- reaction (Cp)* → cyclo[CCHCHCHCH]* + H* on Si-terminated PtSi(011) (axes b < a < c) precovered with 15.8 Si per nm², simulation cell of 1.58 nm² in the surface plane: optB88-vdW//rev-vdW-DF2 (remark: the same calculation in rev-vdW-DF2 missed its lab check on clean surfaces' barriers; the surface itself rearranges; the layer rearranges into a lower form than its reference; an adsorbed state may be short-lived; the search may have missed a lower arrangement of the layer) reverse activation barrier from the separately adsorbed products 1.83 eV
- decomposition of SiH2Cl2* to SiHCl2* + H* on Ru/Si-terminated RuSi(110) in the CsCl structure type, preloaded with 7.2 Cl/nm², simulation cell of 0.97 nm² in the surface plane: optB88-vdW//rev-vdW-DF2 (remark: the same calculation in rev-vdW-DF2 missed its lab check on clean surfaces' barriers; the layer rearranges into a higher form than its reference, and a lower one may exist; an adsorbed state may be short-lived; the surface itself rearranges) reverse activation barrier from the separately adsorbed products 0.20 eV
- I transfer to the surface (SiH2I2* → SiH2I* + I*) on the Si-terminated (112) slab of tetragonal MoSi2 with a preadsorbed F layer of 14.5 atoms nm⁻², simulation cell of 1.24 nm² in the surface plane: rev-vdW-DF2 (remark: this method missed its lab check on clean surfaces' barriers; the surface itself rearranges; the layer rearranges into a higher form than its reference, and a lower one may exist; the layer has a lower arrangement that the search missed; may include a further rebuilding of the surface; only an estimate, as no saddle converged) reverse activation barrier from the separately adsorbed products 4.40 eV
- the reaction N2O* → N2* + O* on Mo(110) precovered with 8.9 Cl per nm², 1.12 nm² cell: rev-vdW-DF2 (remark: this method missed its lab check on clean surfaces' barriers; the layer rearranges into a higher form than its reference, and a lower one may exist; the barrier may be far too high, as the path may not begin at the reactant's lowest pose) reverse activation barrier from the separately adsorbed products 3.19 eV